Simulation summary

1. MgZn2N2 (P-3m1): GW (G0W0@r²SCAN) theoretical energy gap 1.55 eV
2. Ca2CoSi2 (C2/m): DFT (r2SCAN) theoretical energy gap 0.00 eV
3. F4H4NSc (Pnma): hybrid DFT (HSE06) theoretical energy gap 8.79 eV
4. Ca2HgSn (Fm-3m): hybrid DFT (HSE06) theoretical energy gap 0.25 eV